When GeSb2S4 [I-4m2] is calculated with PBE (remark: doubtful: it includes the strain energy of another functional's geometry), the formation enthalpy is -0.1 eV atom⁻¹.
We ran PBEsol on ordered In0.5Ga0.5P [P3m1] (remark: doubtful: it includes the strain energy of another functional's geometry) and found that its formation enthalpy is -0.3 eV atom⁻¹.
We ran PBEsol on gallium phosphate [I-4] (remark: doubtful: it includes the strain energy of another functional's geometry) and found that its formation enthalpy is -2.1 eV atom⁻¹. When GaPO4 (trigonal, P3121) is measured, the formation enthalpy is -1413 kJ/mol.
We ran PBEsol on CdMnSeTe [R3m] (remark: not the ground state) and found that its formation enthalpy is -0.2 eV atom⁻¹.
When GeSe [P63/mmc] is calculated with SCAN (remark: doubtful: it includes the strain energy of another functional's geometry), the formation enthalpy is -0.1 eV atom⁻¹. In experiments on GeSe (Pnma), the formation enthalpy is -50.3 kJ/mol, or -0.26066 eV/atom (298.15 K).
We ran LDA on In2GaSb2As [P3m1] and found that its formation enthalpy is -0.1 eV atom⁻¹.
When CaCdAlSi2 [P3m1] is calculated with MACE-MPA-0 (machine-learned potential), the formation enthalpy is -0.1 eV atom⁻¹.
When ordered Hf0.25Zr0.5Ti0.25O2 [C222] is calculated with PBEsol, the formation enthalpy is -3.4 eV atom⁻¹.
We ran PET-OMAD-S (machine-learned potential) on SbGa3Al2N6 [P3m1] and found that its formation enthalpy is -0.6 eV atom⁻¹.
When Ti3TaO8 [Immm] is calculated with r2SCAN (remark: doubtful: it includes the strain energy of another functional's geometry), the formation enthalpy is -3.3 eV atom⁻¹.
We ran LDA on HfSeTe [P3m1] and found that its formation enthalpy is -1.1 eV atom⁻¹.
We ran LDA on ScGa2BN4 [Pm] (remark: doubtful: it includes the strain energy of another functional's geometry) and found that its formation enthalpy is -1.0 eV atom⁻¹.
When SrCd3O4 [Pm-3m] is calculated with PBE, the formation enthalpy is -1.4 eV atom⁻¹.
We ran PET-OMat-S (machine-learned potential) on In3Al2BN6 [P31m] and found that its formation enthalpy is -0.4 eV atom⁻¹.
When ScCuMn2S4 [P4/mmm] is calculated with PET-OMat-S (machine-learned potential), the formation enthalpy is -0.5 eV atom⁻¹.
We ran PET-OMat-S (machine-learned potential) on Zr3NbC4 [Pm-3m] and found that its formation enthalpy is -0.8 eV atom⁻¹.